DFT results

Crystal	Space group	Theory	Result
C$_{40}$H$_{28}$O$_{2}$P$_{2}$	P$\bar{1}$	r²SCAN+rVV10 shifted to the HSE06 gap	589 nm refractive index for polarization 53° off the c-axis 1.83; refractive index at 589 nm in a direction 35° from the b axis 1.95; refractive index at 589 nm in a direction 42° from the a axis 2.32
C15H18O2S	P21	r²SCAN+rVV10 shifted to the HSE06 gap	refractive index at 589 nm in a direction 14° from the a axis 1.65; n (E ∥ b, λ = 589 nm) 1.77; 589 nm refractive index for polarization 21° off the c-axis 1.89
Cs2KCdF5	Immm	r²SCAN shifted to the HSE06 gap	n (E ∥ a, λ = 589 nm) 1.51; n (E ∥ b, λ = 589 nm) 1.50; index of refraction for c-polarized light (589 nm) 1.51
ordered Na$_{1.5}$Li$_{0.5}$NpSe$_{3}$	C2/m	r²SCAN+rVV10 shifted to the HSE06 gap	index of refraction at 589 nm for light polarized perpendicular to the ab-plane 2.45; refractive index at 589 nm in a direction 22° from the b axis 2.71; refractive index at 589 nm in a direction 22° from the a axis 2.76
C14H20Cl4N2O4U	P-1	r²SCAN+rVV10 shifted to the HSE06 gap	refractive index at 589 nm in a direction 42° from the b axis 1.61; 589 nm refractive index for polarization 45° off the c-axis 1.77; refractive index at 589 nm in a direction 48° from the b axis 1.78
MgCr2O(PO4)2	Pnma	r²SCAN+U shifted to the HSE06 gap	n (E ∥ a, λ = 589 nm) 1.82; n (E ∥ b, λ = 589 nm) 1.82; index of refraction for c-polarized light (589 nm) 1.77
NaBiIn$_{4}$S$_{8}$	R3m	r²SCAN+rVV10 shifted to the HSE06 gap	ordinary index n$_{o}$ at 589 nm (E ⊥ c) 2.86; index of refraction for c-polarized light (589 nm) 2.99
ordered AgGa$_{0.5}$Al$_{0.5}$S$_{2}$	I$\bar{4}$	r²SCAN shifted to the HSE06 gap	ordinary index n$_{o}$ at 589 nm (E ⊥ c) 2.48; index of refraction for c-polarized light (589 nm) 2.43
MnN$_{2}$O$_{2}$	P2$_{1}$/m	r²SCAN+rVV10 shifted to the HSE06 gap	index of refraction at 589 nm for light polarized perpendicular to the ab-plane 1.75; n (E ∥ b, λ = 589 nm) 2.00; n (E ∥ a, λ = 589 nm) 2.00
KCa$_{2}$YBr$_{8}$	P2/m	r²SCAN+rVV10 shifted to the HSE06 gap	589 nm refractive index for polarization 33° off the c-axis 1.79; refractive index at 589 nm in a direction 34° from the a axis 1.82; n (E ∥ b, λ = 589 nm) 1.82
CsCdAlCl6	P312	r²SCAN+rVV10 shifted to the HSE06 gap	ordinary index n$_{o}$ at 589 nm (E ⊥ c) 1.69; index of refraction for c-polarized light (589 nm) 1.67
Ca$_{2}$(Se$_{2}$O$_{5}$)(SeO$_{3}$)	P$\bar{1}$	r²SCAN shifted to the HSE06 gap	refractive index at 589 nm in a direction 35° from the b axis 1.80; refractive index at 589 nm in a direction 28° from the a axis 1.83; 589 nm refractive index for polarization 50° off the c-axis 1.95
KTlTcF$_{6}$	P$\bar{3}$1c	r²SCAN shifted to the HSE06 gap	ordinary index n$_{o}$ at 589 nm (E ⊥ c) 1.61; index of refraction for c-polarized light (589 nm) 1.59
CsHIF7	P-1	r²SCAN shifted to the HSE06 gap + spin-orbit coupling	589 nm refractive index for polarization 58° off the c-axis 1.53; refractive index at 589 nm in a direction 34° from the a axis 1.57; refractive index at 589 nm in a direction 21° from the b axis 1.61
K$_{3}$ScS$_{3}$	C2/m	r²SCAN+rVV10 shifted to the HSE06 gap	589 nm refractive index for polarization 30° off the c-axis 1.87; n (E ∥ b, λ = 589 nm) 1.95; refractive index at 589 nm in a direction 41° from the a axis 1.96
Lu$_{2}$PbAt$_{2}$	P$\bar{3}$m1	r²SCAN+rVV10 shifted to the HSE06 gap	ordinary index n$_{o}$ at 589 nm (E ⊥ c) 1.90; index of refraction for c-polarized light (589 nm) 3.52